Simulation summary

Q: What does r2SCAN+rVV10 give for an M-phase (P21/c) ZrO2 (111) film with 5 layers of metal ions and vacuum on both sides (with 1 adsorbed H2O per face in a 49 Å² surface unit cell) (remark: not checked against measurements)?
A: The ΔE vs. bulk m-phase (P21/c) and free H2O at 0 K is 309.8 meV per cation.

Q: What does binary-encounter-Bethe (BEB) theory on Hartree-Fock orbitals with an ωB97M-V threshold give for gaseous HfCl(NMe2)2 (name: chlorobis(dimethylamido)hafnium) (remark: not checked against measurements; Hartree-Fock's electronic state may differ from DFT's)?
A: The total ionisation cross section σ_ion for 50 eV electrons is 21.7 Å², the total ionisation cross section σ_ion for 70 eV electrons is 22.9 Å², the total ionisation cross section σ_ion for 100 eV electrons is 22.2 Å², the total ionisation cross section σ_ion for 200 eV electrons is 17.6 Å², the total ionisation cross section σ_ion for 500 eV electrons is 10.3 Å² and the total ionisation cross section σ_ion for 1000 eV electrons is 6.22 Å².

Task: estimate the r2SCAN+rVV10 result for CO adsorbed at the bare (001) face of monoclinic HfO2 (molecularly adsorbed at 0.95 per nm²) (remark: the surface is metastable, as it has a lower form; a bond of the surface opens).
Answer: adsorbate binding energy Eb (more negative = stronger binding) -1.43 eV

Task: estimate the r2SCAN+rVV10 result for La/F co-substituted polar orthorhombic Hf0.5Zr0.5O2, La at 3.12% of the cation sublattice and F at 1.56% of the anion sublattice (no applied stress, one SQS realization with cell contents Zr16Hf15LaO63F).
Answer: average low-frequency dielectric constant at constant strain 23.4, static dielectric constant along the long a axis at fixed strain 20.3, ε22^S (static) 25.1 and static dielectric constant along the polar c axis at fixed strain 24.6

Q: What does HSE06-D3(BJ)//r2SCAN+rVV10 give for the reaction N-H* + HfCpCl3 → N-Hf(C5H5)Cl2* + HCl (HfCpCl3 = trichloro(cyclopentadienyl)hafnium) at a full inhibitor layer of acetic acid (bound by AcOH + NH2* → C2H3O2* + NH3; 4.3 per nm²), less one molecule per cell, on amorphous Si3N4 with 4.3 NH2 and 4.3 NH per nm² (1.16 nm² cell) (remark: not checked against measurements; its edge-sharing tetrahedra may be unusually reactive; one patch of a glass that a learned potential made; the slab has a lower form)?
A: The TS energy relative to separated reactants is 0.17 eV, the surface reaction barrier starting from the adsorbed state is 1.70 eV, the ΔE‡ shift of the TS level by the inhibitor (inhibited − uninhibited, best site on each) is 1.04 eV, the energy change of reaction from isolated reactants to adsorbed products is 0.15 eV and the ΔE_rxn (separated reactants → separated products) is -0.17 eV.

Q: What does HSE06 on r2SCAN geometries give for an H atom (of a hydroxyl; nearest O at 0.994 and 1.74 Å; its O has Ga at 1.91 Å (which has 5 O), In at 2.23 Å (6 O), Zn at 2.24 Å (6 O)) at interstitial H (charge +1; as a hydroxyl; nearest metals Ga at 2.3 Å, Zn at 2.5 Å, In at 2.6 Å, In at 2.9 Å and Ga at 2.9 Å) in amorphous 1:3:6 indium-gallium-zinc oxide (remark: such values missed their lab check, which had only other elements; a learned potential made the glass)?
A: The C_Q(²H) is 0.207 MHz and the quadrupolar asymmetry parameter ηQ is 0.06.

Task: estimate the HSE result for LiIrB (space group Fddd) (r2SCAN structure, axes a < b < c).
Answer: ρ₀λ product along a (constant mean free path approximation) 63.7 ×10⁻¹⁶ Ω m², b-axis ρ₀λ figure of merit in the constant-mean-free-path approximation 48.9 ×10⁻¹⁶ Ω m², resistivity–mean free path product for transport along c, constant-λ approximation 97.3 ×10⁻¹⁶ Ω m² and ρλ (constant λ, from direction-averaged σ) 64.6 ×10⁻¹⁶ Ω m²

Task: estimate the scalar-relativistic LDA result for a pair of neutral Ru and Ag atoms in vacuum (state: lowest found, energy reference: free atoms) (remark: not checked against measurements).
Answer: interatomic potential energy U(r) at r = 0.8 Å 560.8 eV, interatomic potential energy U(r) at r = 0.9 Å 333.1 eV, interatomic potential energy U(r) at r = 1 Å 204.6 eV, interatomic potential energy U(r) at r = 1.1 Å 128.9 eV, interatomic potential energy U(r) at r = 1.2 Å 82.16 eV and interatomic potential energy U(r) at r = 1.3 Å 52.19 eV